Simulation summary

| compound | space group | theory | volume [Å³ per atom] |
|---|---|---|---|
| Hf$_3$Nb$_3$B$_4$ | Amm2 | HISS | 13.5 |
| Sc$_2$LiAgSe$_4$ | Ima2 | PET-OMat-S (machine-learned potential) | 21.7 |